DFT (PBEsol) predicts that NiAgCu4Al2 (11-20) [R3m, no. 160] (t_film = 10.3 Å) has a work function Φ of 4.81 eV.

MACE-MPA-0 (machine-learned potential) predicts that a neutral O-site vacancy (site 1 of 4) in ScInGe2O7 [C2, no. 5] (33-atom cell, μ_i = μ_i(pure element)) has a ΔE_f of 3.64 eV.

DFT (PBEsol) predicts that the (10-10) surface of SrCa2MgAu4 [R-3m] (4.3 Å film) has a specific surface energy of 0.75 J m-2.

DFT (r2SCAN) gives CsY2TlSe4 (11-20) [P-6m2, no. 187] (t_film = 10.3 Å) an EA of 2.19 eV.

DFT (PBEsol) predicts that the (10-10) surface of NiAs-type NbS [P63/mmc] (14.1 Å film) has a DOS within ~0.2 eV of E_F of 0.641 states/eV per atom.

DFT (PBEsol) gives a film with its surfaces parallel to the (100) planes of Pd5Ni7 (~12 Å thick ({10-12} of the parent hexagonal lattice)) a unit-cell parameter a of 2.627 angstrom, a lattice parameter b of 9.620 angstrom, a mean NN distance of 2.492 angstrom and a z_max − z_min of the atomic positions of 10.36 angstrom.

evGW0@PBEsol predicts that CdIn4P4S [R3m, no. 160] has a calculated widest band gap in the vicinity of the Fermi level of 1.118 eV and a calculated HOMO-LUMO energy gap ΔE_HL of 1.118 eV.

DFT (PBEsol) gives MgScAu2 [P6_3/mmc, no. 194] a heat of formation of -0.71 eV atom⁻¹.

DFT (r2SCAN) predicts that Ag5Cu (10-10) [P-3m1, no. 164] (t_film = 12.3 Å) has a mean NN distance of 2.719 angstrom, a slab thickness between the outermost nuclei of 12.03 angstrom and a shortest nearest-neighbor distance of 2.479 angstrom.

r2SCAN+rVV10 predicts that neutral Zr on the Pd site in ZrIrPdAl [F-43m, no. 216] (32-atom cell, μ_i = μ_i(pure element)) (remark: doubtful: it includes the strain energy of another functional's geometry) has a ΔE_f of 1.20 eV.

DFT (PBEsol) predicts that the (110) surface of Ag4Al [I4/m] (13.5 Å film) has a specific surface energy of 1.30 J m-2.

DFT (r2SCAN) predicts that a film with its surfaces parallel to the (100) planes of BaAg2Ge2 (thickness ~9 Å, Cd replacing the outermost Ag atoms) (remark: doubtful) has a DOS within ~0.2 eV of E_F of 0.454 states/eV per atom.